compound & symmetry & case & functional & result \\
\hline
Au$_2$Ag & - & (0001)-oriented slab, ≈14-Å-thick layer, film plane {111} in the underlying cubic frame & r2SCAN & work function 4.92 eV \\
InS & R3m & sheet, 1 layer & LDA & electron affinity 4.91 eV \\